Calculated properties

Q: What does r2SCAN+rVV10 give for reconstructed fluorinated h-La$_{2}$O$_{3}$(0001) with F, after adsorption of 3.3 HF per nm² (1.20 nm² supercell) (remark: a rebuilt layer, which a real surface needn't reach)?
A: The mean q$_{Bader}$ of added F (bound to 3 La, at least one of them > 0.6 Å above the F) is -0.80 e and the average d(F–La) (added F bound to 3 La, one or more of which sit over 0.6 Å above it) is 2.431 Å.

Task: estimate the RPBE//rev-vdW-DF2 result for the dissociation of adsorbed Ir(CH$_{2}$CHCH$_{2}$)$_{3}$ into adsorbed Ir(CH$_{2}$CHCH$_{2}$)$_{2}$(CH$_{2}$CHCH) and H on NH-precovered Ir(211) (7.7 NH per nm²) (supercell area of 1.82 nm²) (remark: the layer rearranges into a higher form than its reference, and a lower one may exist; the reactant is unbound in this method, so this means little).
Answer: activation barrier relative to the adsorbed reactant 0.41 eV

Task: estimate the r2SCAN on HSE06 geometries result for a calcium–zirconium defect pair ($\mathrm{Ca_{Al}}$–$\mathrm{Zr_{Al}}$) in aluminum nitride (charge +1, spin 1/2, about C1 symmetry, nucleus: Zr with 4 N at 1.99 to 2.07 Å, part of the defect, 4.73 Å from the atom with the most spin) (remark: the isotropic part is numerically unsure by about 3 MHz; the isotropic part lacks core polarization; in a test radical the isotropic part was over 25% off the all-electron value).
Answer: ⁹¹Zr isotropic hyperfine coupling constant 0.06 MHz

Q: What does HSE06-D3(BJ)//r2SCAN+rVV10 give for the reaction O-Al(NMe2)2* + H2O → O-Al(NMe2)(OH)* + HNMe2 (co-reactant's ligand exchange; following O-H* + Al(NMe2)3 → O-Al(NMe2)2* + HNMe2; the grafted Al is bonded to one O and one OH of the surface) on hydroxylated α-Al$_{2}$O$_{3}$(0001) with 15.3 bridging OH per nm² (cell area 1.37 nm²)?
A: The calculated E$_{LUMO}$ − E$_{HOMO}$ of the thin slab before the step (surface states counted) is 4.31 eV, the pre-reaction HOMO level of the slab relative to E$_{vac}$ is -5.13 eV, the lowest unoccupied orbital energy of the unreacted slab on the vacuum scale is -0.82 eV, the calculated post-reaction bandgap of the thin slab with surface states included and any volatile product desorbed is 4.54 eV, the slab HOMO energy vs. vacuum after reaction (any gas-phase product removed) is -5.39 eV and the vacuum-aligned lowest empty level of the slab after reaction and purge of any gaseous product is -0.84 eV.

Task: estimate the r2SCAN+rVV10 result for the band of the skeletal bend at C bonded to three C and Ru (mixed with the antisymmetric Ru-C stretch of CH bonded to two C and Ru; one mode per cell) at the reacting site before the step O-H* + O-Ru(EtCp)* → (O)2Ru* + EtCpH (earlier: Ru(EtCp)(dmpd) binds at O-H and loses dmpd as Hdmpd; dmpd = 2,4-dimethylpentadienyl) on amorphous SiO$_{2}$ surface model (OH coverage = 4.1 nm⁻²) (1.5 nm² surface cell) (remark: such values missed their lab check in r2SCAN+rVV10; one small patch, and a learned potential made the glass).
Answer: harmonic wavenumber 602 cm-1 and vibrational wavenumber in the harmonic approximation with hydrogen exchanged for deuterium 537 cm-1

Task: estimate the r2SCAN result for an O atom (bonded to 2 In and 1 Ga; 3.99 Å from the defect) at an O vacancy (charge +2; the missing O was bonded to 2 In and 2 Ga; nearest metals Ga at 2.0 Å, Ga at 2.1 Å, In at 2.4 Å, In at 2.5 Å and Ga at 3.2 Å) in amorphous InGaO_x (In/Ga = 1/1) (remark: such values missed their lab check; a learned potential made the glass).
Answer: oxygen-17 quadrupolar coupling C_Q 4.21 MHz and EFG tensor asymmetry 0.28

Q: What does HSE06 (relaxed in HSE06) give for hydrogen interstitial defect in amorphous In-Si-Zn oxide of metal composition In:Si:Zn = 3:1:2 (n = 18 electron-trap sites, E$_{F}$ = E$_{CBM}$) (remark: a learned potential made the glass; not checked against measurements)?
A: The percentage of sites whose stable charge state is +1 is 100 %.

Task: estimate the HSE06 result for interstitial H near the interface of amorphous Al2O3 on bixbyite In2O3(001) (0.6 Å into the amorphous Al2O3 from interface 2, bonded to 1 O at charge +1, bonded to 2 Al at charge -1) (remark: one site in one model; one charge is only metastable; its depth differs with its charge; this method missed its lab check; includes rebonding).
Answer: configuration coordinate displacement ΔQ for the +1/-1 transition 9.3 amu^½ Å

Task: estimate the DD-r2SCAN result for a rhodium-on-germanium substitution ($\mathrm{Rh_{Ge}}$) in rutile germania (spin-polarized, total moment 2 μB at charge state +1 and 1 μB at charge state 0).
Answer: trap level E$_{t}$ − E$_{v}$ (+1/0) 1.12 eV and trap depth E$_{c}$ − E$_{t}$ (+1/0) 3.88 eV

Q: What does HSE06 give for C on N's site next to a vacancy of O in Si2N2O (Cmc21) (in its lowest form at each charge) (remark: the supercell may bias an open shell's anisotropy; not checked against measurements)?
A: The formation energy sensitivity to equibiaxial tensile strain in the (001) plane for the defect with charge 0, ∂E$_{form}$/∂ε is 168 meV/% and the strain derivative of the defect formation energy under uniaxial tension along [100], charge state 0 is 148 meV/%.

Q: What does r2SCAN give for N on O's site next to Ta on Hf's site in monoclinic HfO2 (P21/c) (on the O site with 3 Hf neighbours at a mean 2.08 Å, net spin 1 μB at charge +3 and 0 μB at charge +2, in a metastable form at charge +2) (remark: one charge is never the lowest (negative U); the pair isn't bound at some charges; the host also self-traps holes; such energies were too low in their lab check)?
A: The vertical photoionization energy for hole emission from charge state +3 is 2.22 eV.

Task: estimate the rev-vdW-DF2 result for substitutional Pd at a lattice site 3.9 Å below the stepped Ru(10$\bar{1}$5) surface.
Answer: perpendicular height of palladium measured from the outermost atoms of the clean surface -3.87 Å, deviation of the palladium atom from the regular lattice position 0.01 Å, minimum Pd–Ru interatomic distance 2.67 Å, q$_{Bader}$(Pd) -0.26 e and largest host-lattice atomic displacement u$_{max}$ 0.06 Å

Q: What does PBEsol on r2SCAN geometries give for a titanium-on-aluminum substitution ($\mathrm{Ti_{Al}}$) in cubic purple plague (Fm$\bar{3}$m) (remark: not checked against measurements)?
A: The solution energy of Ti relative to bulk Ti and bulk Al is 0.58 eV.

Task: estimate the DD-r2SCAN result for a phosphorus–phosphorus defect pair ($\mathrm{P_{Si}}$–$\mathrm{P_{Si}}$) in β-silicon nitride (P6$_{3}$/m) (spin-polarized, total moment 0 μB at charge state +2 and 1 μB at charge state +1) (remark: one charge is never the lowest (negative U); the pair isn't bound at some charges; such barriers missed their lab check, and real ones can be far lower).
Answer: classical h⁺ capture barrier (CCD curve crossing, q$_{initial}$ = +1) 0.57 eV and hole capture barrier from Marcus theory (initial charge state +1) 0.72 eV

Task: estimate the LC-ωPBE-D3(BJ)/SMD//B3LYP-D4 result for the aqueous cleavage of the Si-Ge bond of Si(OH)-Ge at a corner of a ten-atom cage cut from silicon and capped with H, as on a (111) face, with Si elsewhere (a cluster model of SiGe) by water (3 additional explicit water molecules, pure water, direct pathway without an adduct) (remark: this method missed its lab check).
Answer: ΔG$_{RC}$ relative to isolated reactants (T = 25 °C) 11.8 kJ mol⁻¹, Gibbs free energy of the intermediate (bond cleaved, new group on the central atom) relative to the separated reactants at 25 °C 90.3 kJ mol⁻¹, G(TS2) − G(separated reactants) for H transfer at 25 °C 90.1 kJ mol⁻¹ and free energy of the product complex with respect to the isolated reactants at 25 °C -35.7 kJ mol⁻¹

Q: What does binary-encounter-Bethe (BEB) theory on G0W0 levels//ωB97X-D3(BJ) give for gaseous SiCpMe3 (name: (cyclopentadienyl)trimethylsilane) (remark: not checked against measurements)?
A: The position of the maximum in the electron ionisation cross-section is 69 eV.